Calculated properties

| Crystal | Symmetry | Method | Harmonic average of the effective mass of holes over crystal directions [m₀] |
|---|---|---|---|
| LaScO3 | C2/m | GGA-PBE | 1.868 |